First-principles data

Calculations on a Ga atom (bonded to 6 O; 3.90 Å from the defect) at an O vacancy holding one H (charge -1; as H on metal; the missing O was bonded to 1 In, 1 Ga and 1 Zn; nearest metals In at 1.5 Å, Ga at 1.6 Å, Ga at 2.6 Å, Ga at 3.5 Å and Ga at 3.6 Å) in amorphous InGaZnO4 with LAK on r²SCAN geometries (remark: such values missed their lab check; a learned potential made the glass; the structure isn't a minimum in HSE06; metals trap two of the electrons, and in HSE06 such forms are almost never as stable as charge +1) yield a quadrupole coupling C_Q of ⁷¹Ga of 12.0 MHz.
Calculations on a Ga atom (bonded to 5 O; 3.06 Å from the defect) at interstitial H (charge +1; as a hydroxyl; nearest metals Ga at 2.3 Å, Ga at 2.4 Å, Ga at 2.5 Å, Ga at 2.7 Å and Ga at 3.1 Å) in amorphous Ga2O3 with DFT (r2SCAN) (remark: such values missed their lab check; a learned potential made the glass) yield a quadrupole coupling C_Q of ⁷¹Ga of -18.6 MHz and a field-gradient asymmetry η of 0.38.
With HSE06 on r²SCAN geometries, we obtain for a Ga atom (neighbours O at 1.79, 1.88 and 2.00 Å; H at 1.53 Å; nearest metal Ga at 3.01 Å; 1.53 Å from the defect) at an O vacancy holding one H (charge +1; as H on metal; the missing O was bonded to 3 Ga; nearest metals Ga at 2.0 Å, Ga at 2.2 Å, Ga at 2.7 Å, Ga at 3.0 Å and Ga at 3.3 Å) in amorphous In-Ga mixed oxide with a molar In-to-Ga ratio of 1:5 (remark: such values missed their lab check; a learned potential made the glass; includes a lasting rearrangement of the glass) a quadrupole coupling C_Q of ⁷¹Ga of -37.3 MHz and a field-gradient asymmetry η of 0.77.
With DFT (r2SCAN), we obtain for a Ga atom (bonded to 4 O; 2.94 Å from the defect) at an O vacancy holding one H (charge -1; as H on metal; the missing O was bonded to 4 Ga; nearest metals Ga at 1.7 Å, Ga at 2.0 Å, Ga at 2.2 Å, Ga at 2.2 Å and Ga at 3.3 Å) in amorphous In-Ga mixed oxide with a molar In-to-Ga ratio of 1:2 (remark: such values missed their lab check; a learned potential made the glass; it may ionize in a larger cell; metals trap two of the electrons, and in HSE06 such forms are almost never as stable as charge +1) a quadrupole coupling C_Q of ⁷¹Ga of 7.4 MHz and a field-gradient asymmetry η of 0.62.
Calculations on a Ga atom (bonded to 4 O; 2.42 Å from the defect) at interstitial H (charge -1; as a hydroxyl; nearest metals Ga at 2.4 Å, Ga at 2.5 Å, In at 2.6 Å, Ga at 2.7 Å and In at 2.9 Å) in In-Ga-Zn oxide (amorphous, 1:4:1 metal atomic ratio) with HSE06 on r²SCAN geometries (remark: such values missed their lab check; a learned potential made the glass; metals trap two of the electrons, and in HSE06 such forms are almost never as stable as charge +1; includes a lasting rearrangement of the glass) yield a quadrupole coupling C_Q of ⁷¹Ga of 11.7 MHz.
Calculations on a Ga atom (bonded to 4 O; 2.98 Å from the defect) at interstitial H (charge -1; as a hydroxyl; nearest metals Zn at 2.3 Å, Zn at 2.6 Å, Zn at 2.6 Å, In at 2.7 Å and Ga at 3.0 Å) in In-Ga-Zn oxide (amorphous, 5:1:3 metal atomic ratio) with DFT (r2SCAN) (remark: such values missed their lab check; a learned potential made the glass; it may ionize in a larger cell; metals trap two of the electrons, and in HSE06 such forms are almost never as stable as charge +1) yield a quadrupole coupling C_Q of ⁷¹Ga of -20.3 MHz and a field-gradient asymmetry η of 0.29.
With LAK on r²SCAN geometries, we obtain for a Ga atom (bonded to 4 O; 2.89 Å from the defect) at interstitial H (charge -1; as a hydroxyl; nearest metals Zn at 2.4 Å, Zn at 2.4 Å, Zn at 2.4 Å, Ga at 2.9 Å and Zn at 2.9 Å) in amorphous Ga-Zn mixed oxide with a molar Ga-to-Zn ratio of 1:5 (remark: such values missed their lab check; a learned potential made the glass; metals trap two of the electrons, and in HSE06 such forms are almost never as stable as charge +1) a quadrupole coupling C_Q of ⁷¹Ga of 14.5 MHz.
With HSE06 on r²SCAN geometries, we obtain for a Ga atom (bonded to 4 O at 1.79 to 1.91 Å) in amorphous Ga-Zn oxide (Ga:Zn = 2:1) (defect-free, quenched sample 1) (remark: such values missed their lab check; a learned potential made the glass) a quadrupole coupling C_Q of ⁷¹Ga of 24.2 MHz.
With DFT (r2SCAN), we obtain for a Ga atom (bonded to 5 O at 1.80 to 2.06 Å) in In-Ga-Zn oxide (amorphous, 3:2:1 metal atomic ratio) (quenched sample no. 2, free of defects) (remark: such values missed their lab check; a learned potential made the glass) a quadrupole coupling C_Q of ⁷¹Ga of -25.5 MHz and a field-gradient asymmetry η of 0.68.
With LAK on r²SCAN geometries, we obtain for a Ga atom (bonded to 5 O at 1.86 to 1.97 Å) in amorphous Ga-Zn mixed oxide with a molar Ga-to-Zn ratio of 5:1 (quenched sample no. 2, free of defects) (remark: such values missed their lab check; a learned potential made the glass) a quadrupole coupling C_Q of ⁷¹Ga of -11.2 MHz.
Calculations on a Ga atom (bonded to 4 O; 3.80 Å from the defect) at interstitial H (charge -1; as a hydroxyl; nearest metals Ga at 2.4 Å, Zn at 2.6 Å, In at 2.9 Å, Zn at 3.0 Å and Zn at 3.0 Å) in In-Ga-Zn oxide (amorphous, 1:3:2 metal atomic ratio) with HSE06 on r²SCAN geometries (remark: such values missed their lab check; a learned potential made the glass; metals trap two of the electrons, and in HSE06 such forms are almost never as stable as charge +1; includes a lasting rearrangement of the glass) yield a quadrupole coupling C_Q of ⁷¹Ga of -14.1 MHz.
Calculations on a Ga atom (bonded to 4 O at 1.83 to 1.91 Å) in In-Ga-Zn oxide (amorphous, 1:2:1 metal atomic ratio) (quenched sample no. 4, free of defects) with LAK on r²SCAN geometries (remark: such values missed their lab check; a learned potential made the glass) yield a quadrupole coupling C_Q of ⁷¹Ga of -18.0 MHz.
Calculations on a Ga atom (bonded to 5 O at 1.85 to 2.07 Å) in amorphous In-Ga mixed oxide with a molar In-to-Ga ratio of 3:1 (quenched sample no. 1, free of defects) with LAK on r²SCAN geometries (remark: such values missed their lab check; a learned potential made the glass) yield a quadrupole coupling C_Q of ⁷¹Ga of -16.5 MHz.
Calculations on a Ga atom (bonded to 4 O at 1.80 to 1.86 Å) in In-Ga-Zn oxide (amorphous, 3:1:1 metal atomic ratio) (quenched sample no. 2, free of defects) with DFT (r2SCAN) (remark: such values missed their lab check; a learned potential made the glass) yield a quadrupole coupling C_Q of ⁷¹Ga of 25.5 MHz and a field-gradient asymmetry η of 0.53.
With LAK on r²SCAN geometries, we obtain for a Ga atom (bonded to 5 O; 3.54 Å from the defect) at interstitial H (charge -1; as a hydroxyl; nearest metals In at 2.8 Å, In at 2.8 Å, In at 2.9 Å, In at 3.0 Å and In at 3.1 Å) in In-Ga-Zn oxide (amorphous, 2:1:1 metal atomic ratio) (remark: such values missed their lab check; a learned potential made the glass; it may ionize in a larger cell; metals trap two of the electrons, and in HSE06 such forms are almost never as stable as charge +1; includes a lasting rearrangement of the glass) a quadrupole coupling C_Q of ⁷¹Ga of -11.6 MHz.
Calculations on a Ga atom (bonded to 4 O; 2.55 Å from the defect) at an O vacancy (charge +2; the missing O was bonded to 1 In and 3 Ga; nearest metals In at 2.0 Å, Ga at 2.3 Å, Ga at 2.5 Å, Ga at 2.6 Å and Ga at 2.9 Å) in amorphous In-Ga mixed oxide with a molar In-to-Ga ratio of 1:1 with HSE06 on r²SCAN geometries (remark: such values missed their lab check; a learned potential made the glass; the sign means little, as η is near 1) yield a quadrupole coupling C_Q of ⁷¹Ga of -8.2 MHz.